| crystal | symmetry | case | method | remark | result |
|---|---|---|---|---|---|
| Nb3Mo4 | C2/m | (001) surface, 21.3 Å film | PBE | - | mean distance to the nearest neighbour 2.725 Å; distance between the film's outermost nuclei 19.94 Å; shortest distance between two atoms 2.668 Å |
| C₃Ta₂Zr | P3̄m1, No. 164 | (101̄0) surface plane, d_slab = 8.3 Å | PBEsol | - | mean distance to the nearest neighbour 2.087 Å; distance between the film's outermost nuclei 7.035 Å; shortest distance between two atoms 1.994 Å |
| CoFe | P6̄m2, No. 187 | (112̄0) surface plane, d_slab = 4.8 Å | PBEsol | - | mean distance to the nearest neighbour 2.295 Å; distance between the film's outermost nuclei 4.020 Å; shortest distance between two atoms 2.280 Å |
| MoNi₄Re | C2/m, No. 12 | (100) surface plane, d_slab = 7.6 Å | PBE | - | mean distance to the nearest neighbour 2.512 Å; distance between the film's outermost nuclei 6.226 Å; shortest distance between two atoms 2.501 Å |
| Bi₂SeTe₂ | R3̄m, No. 166 | freestanding sheet, layer number N = 1 | PBE+D3(BJ) | - | mean distance to the nearest neighbour 3.051 Å; height between the outermost atoms 7.274 Å; lattice constant a 4.271 Å |
| zinc metastannate (ZnSnO₃) | C2/m, No. 12 | (100) surface plane, d_slab = 19.0 Å | PBE | - | mean distance to the nearest neighbour 1.984 Å; distance between the film's outermost nuclei 16.98 Å; shortest distance between two atoms 1.925 Å |
| Mg3NiC4 | Immm | (010) surface, 8.6 Å film | PBEsol | - | mean distance to the nearest neighbour 1.708 Å; distance between the film's outermost nuclei 7.881 Å; shortest distance between two atoms 1.283 Å |
| ordered W₀.₅Mo₀.₅ | - | film with its surfaces parallel to the (100) planes, thickness of about 8 Å, with substitution of the outermost Mo by Ta | PBE | - | mean distance to the nearest neighbour 2.673 Å; height between the outermost atoms 6.382 Å; distance from a replaced site to the nearest atom of the rest of the film 2.744 Å |
| ordered Cd₀.₅Zn₀.₅Te | Pmn2₁, No. 31 | (100) surface plane, d_slab = 4.5 Å | r2SCAN | - | mean distance to the nearest neighbour 2.622 Å; distance between the film's outermost nuclei 2.848 Å; shortest distance between two atoms 2.569 Å |
| ZrSiC2 | P63mc | (10-10) surface, 8.5 Å film | r2SCAN | - | mean distance to the nearest neighbour 1.921 Å; distance between the film's outermost nuclei 8.297 Å; shortest distance between two atoms 1.800 Å |
| ZnO | F-43m | (110) surface, 8.2 Å film | PBE | - | mean distance to the nearest neighbour 1.947 Å; distance between the film's outermost nuclei 6.554 Å; shortest distance between two atoms 1.878 Å |
| ClLuPY | R3m, No. 160 | (112̄0) surface plane, d_slab = 7.8 Å | PBEsol | - | mean distance to the nearest neighbour 2.661 Å; distance between the film's outermost nuclei 6.144 Å; shortest distance between two atoms 2.595 Å |
| ordered Hf₀.₅Zr₀.₅O₂ | P2₁/m, No. 11 | (010) surface plane, d_slab = 5.4 Å | PBEsol | doubtful: the cell's symmetry or starting geometry may have kept it from a lower structure | mean distance to the nearest neighbour 2.068 Å; distance between the film's outermost nuclei 4.606 Å; shortest distance between two atoms 2.009 Å |
| NaCl-type lutetium monosulfide | - | (001) surface plane, d_slab = 15.9 Å | PBEsol | - | mean distance to the nearest neighbour 2.589 Å; distance between the film's outermost nuclei 13.64 Å; shortest distance between two atoms 2.493 Å |
| tantalum carbide (TaC) | P6₃mc, No. 186 | (101̄0) surface plane, d_slab = 8.8 Å | PBEsol | - | mean distance to the nearest neighbour 2.033 Å; distance between the film's outermost nuclei 7.821 Å; shortest distance between two atoms 1.997 Å |
| magnesium metasilicate (MgSiO₃) | - | film with its surfaces parallel to the (001) planes, thickness of about 7 Å, with substitution of the outermost O by Se | PBE | - | mean distance to the nearest neighbour 1.889 Å; height between the outermost atoms 8.437 Å; distance from a replaced site to the nearest atom of the rest of the film 2.272 Å |
| ordered Mg₀.₂₅Cd₀.₂₅Zn₀.₅O | Amm2, No. 38 | (010) surface plane, d_slab = 3.9 Å | r2SCAN | - | mean distance to the nearest neighbour 1.941 Å; distance between the film's outermost nuclei 2.811 Å; shortest distance between two atoms 1.915 Å |
| AgRu | P-6m2 | (11-20) surface, 4.0 Å film | PBEsol | - | mean distance to the nearest neighbour 2.532 Å; distance between the film's outermost nuclei 2.874 Å; shortest distance between two atoms 2.251 Å |
| FeNiPt₂ | P4/mmm, No. 123 | (110) surface plane, d_slab = 3.8 Å | PBE | - | mean distance to the nearest neighbour 2.552 Å; distance between the film's outermost nuclei 1.917 Å; shortest distance between two atoms 2.466 Å |
| CoNi2Si6 | P-3m1 | (10-10) surface, 9.9 Å film | PBE | - | mean distance to the nearest neighbour 2.300 Å; distance between the film's outermost nuclei 8.754 Å; shortest distance between two atoms 2.240 Å |
| wurtzite boron phosphide | - | (101̄0) surface plane, d_slab = 5.5 Å | PBEsol | - | mean distance to the nearest neighbour 1.876 Å; distance between the film's outermost nuclei 3.739 Å; shortest distance between two atoms 1.837 Å |
| L10 PdAu | P4/mmm | (110) surface, 8.0 Å film | PBEsol | - | mean distance to the nearest neighbour 2.779 Å; distance between the film's outermost nuclei 5.999 Å; shortest distance between two atoms 2.767 Å |
| CdCl₆Hf | R3, No. 146 | freestanding sheet, layer number N = 1 | PBE+D3(BJ) | - | mean distance to the nearest neighbour 2.492 Å; height between the outermost atoms 2.897 Å; lattice constant a 6.500 Å |
| AgAu₃In | P3m1, No. 156 | (112̄0) surface plane, d_slab = 6.9 Å | PBE | - | mean distance to the nearest neighbour 2.780 Å; distance between the film's outermost nuclei 5.025 Å; shortest distance between two atoms 2.742 Å |
| MgO₃Zn₂ | Imm2, No. 44 | (010) surface plane, d_slab = 4.8 Å | r2SCAN | - | mean distance to the nearest neighbour 1.883 Å; distance between the film's outermost nuclei 3.144 Å; shortest distance between two atoms 1.855 Å |
| AgCrTe₂ | R3m, No. 160 | (112̄0) surface plane, d_slab = 8.2 Å | PBE | - | mean distance to the nearest neighbour 2.682 Å; distance between the film's outermost nuclei 6.717 Å; shortest distance between two atoms 2.625 Å |
| GeMoO₄ | Cmmm, No. 65 | (010) surface plane, d_slab = 10.1 Å | PBE | not the ground state | mean distance to the nearest neighbour 1.905 Å; distance between the film's outermost nuclei 9.419 Å; shortest distance between two atoms 1.817 Å |
| Al₄Cu₃ | C2/m, No. 12 | (100) surface plane, d_slab = 13.0 Å | PBE | - | mean distance to the nearest neighbour 2.588 Å; distance between the film's outermost nuclei 12.41 Å; shortest distance between two atoms 2.526 Å |
| HfSi₆Ta₂ | C222, No. 21 | (001) surface plane, d_slab = 6.6 Å | r2SCAN | - | mean distance to the nearest neighbour 2.566 Å; distance between the film's outermost nuclei 4.543 Å; shortest distance between two atoms 2.536 Å |
| CSiZr₂ | Pmc2₁, No. 26 | (010) surface plane, d_slab = 15.1 Å | PBEsol | - | mean distance to the nearest neighbour 2.335 Å; distance between the film's outermost nuclei 13.87 Å; shortest distance between two atoms 2.143 Å |
| lithium zinc nitride (LiZnN) | F4̄3m, No. 216 | (110) surface plane, d_slab = 6.9 Å | PBEsol | - | mean distance to the nearest neighbour 1.982 Å; distance between the film's outermost nuclei 7.114 Å; shortest distance between two atoms 1.942 Å |
| HfNiSi₂ | Pmn2₁, No. 31 | (100) surface plane, d_slab = 7.7 Å | PBEsol | - | mean distance to the nearest neighbour 2.405 Å; distance between the film's outermost nuclei 6.032 Å; shortest distance between two atoms 2.277 Å |